Calculated properties

Compound & Space group & Case & Functional & Remark & Result \\
\hline
Si self-diffusion along the Σ9 (114)[1-10] symmetric tilt grain boundary in diamond-cubic Si & - & charge state of the defect: 0 & DD-PBE0 & not checked against measurements & Q along [1-10] (formation + migration) 2.57 eV; Q along [22-1] (formation + migration) 3.19 eV \\
m-zirconia & - & La_{Zr}-F_{O} pair, charge +1, spin 1/2, on the O site with 3 Zr at a mean 2.09 Å, about C1 symmetry, nucleus: La with 6 O at 2.29 to 2.44 Å and 1 F at 2.32 Å, part of the defect, 2.36 Å from the atom with the most spin & PBEsol on HSE06 geometries & a lower, rearranged state exists & atomic spin population (Voronoi partitioning) 0.028 electrons \\
tungsten disilicide (WSi2) & I4/mmm & N bound to the Si vacancy, 1 Si and 4 W around the N atom, energy to form the vacancy counted, N2 gas as the N source, removed Si placed in a pure Si reservoir & DFT-r2SCAN & not checked against measurements; vacancy energies converge slowly with the cell's size in this crystal & dissolution energy neglecting zero-point vibrations 3.34 eV; dissolution energy including zero-point vibrational energy 3.35 eV \\
amorphous indium gallium zinc oxide with an atomic ratio of In:Ga:Zn = 1:2:1 & - & O atom (bonded to 3 Ga at 1.81 to 2.01 Å), defect-free, melt-quenched sample 5 & r2SCAN with semicore states & such values missed their lab check; a learned potential made the glass & electric quadrupole coupling constant C_Q of the O-17 nucleus 5.37 MHz \\
amorphous In-Ga-Zn oxide (In:Ga:Zn = 10:1:1) & - & In atom (bonded to 6 O; 2.45 Å from the defect) at an O vacancy (charge +2; the missing O was bonded to 2 In and 1 Ga; nearest metals Ga at 2.1 Å, In at 2.4 Å, In at 2.4 Å, Zn at 2.9 Å and In at 3.5 Å) & DFT-r2SCAN & not checked against measurements; a learned potential made the glass; without the cell's charged background, about 0.2 eV higher per unit of positive charge; with the core hole its sign may differ & initial-state chemical shift of the In 1s binding energy from its mean in the defect-free film -0.14 eV; initial-state chemical shift of the In 1s XPS binding energy from the same atom's defect-free value 0.14 eV \\
beta-gallium oxide & C2/m & Hf_{Ga}-Fe_{Ga} pair, ground-state structure at each charge state q & DFT-HSE06 & the supercell may bias an open shell's anisotropy; not checked against measurements & ΔEf (q = 0) at a hydrostatic volume change ΔV/V0 = -1.5% 214 meV; ΔEf (q = 0) at a hydrostatic volume change ΔV/V0 = +1.5% -210 meV; formation energy at -2% (001) biaxial strain relative to the unstrained crystal, q = 0 342 meV; formation energy at +2% (001) biaxial strain relative to the unstrained crystal, q = 0 -377 meV; change in defect formation energy at -1% strain under uniaxial stress along [100], charge state 0 42 meV; change in defect formation energy at +1% strain under uniaxial stress along [100], charge state 0 -41 meV \\
out-diffusion of N toward the ferromagnetic Ni(111) surface & - & 2.1 N nm⁻², initial state: lowest-energy site 2.15–4.3 Å deep, final state: lowest-energy site ≤ 2.15 Å deep & BEEF-vdW on rescaled rev-vdW-DF2 geometries & the same calculation in rev-vdW-DF2 missed its lab check & overall energy barrier without zero-point correction 1.51 eV \\
monoclinic HfO2 & P21/c & Nb on Hf's site next to Sn on Hf's site, charge 0, spin 1/2, about C1 symmetry, nucleus: O with 1 Nb at 2.16 Å and 3 Hf at 2.16 to 2.26 Å, 2.16 Å from the atom with the most spin & DFT-HSE06 & - & ¹⁷O HFC principal value Aii (lowest in magnitude) 4.61 MHz; ¹⁷O HFC principal value Aii (second largest in magnitude) 5.49 MHz; largest-magnitude principal value of the ¹⁷O hyperfine tensor -7.98 MHz; core contribution to the ¹⁷O Fermi contact term 2.11 MHz \\